Task: estimate the PBEsol result for Ti on the Hf site (Ti(Hf)) in MgHfPd2 (Fm-3m, cubic) (on 1 of 8 sublattice sites).
Answer: substitution energy 0.4 eV